Computed values

formula & symmetry & system & method & remark & substitution energy [eV] \\
\hline
fluorite-type cobalt disilicide & Fm$\bar{3}$m, No. 225 & gallium-for-cobalt substitution ($\mathrm{Ga_{Co}}$), 1 out of 8 & MACE-MPA-0 (machine-learned potential) & - & 3.1 \\
HfSeH$_{2}$ & R3m, No. 160 & antimony-for-selenium substitution ($\mathrm{Sb_{Se}}$), 1 out of 16 & BLYP & doubtful: it includes the strain energy of another functional's geometry & 2.7 \\